Simulation summary

Calculations on Bi₂SbS₄ in Imma (uniaxial [100] strain of -1%) with PBEsol yield a volume of 25.8 Å³ per atom.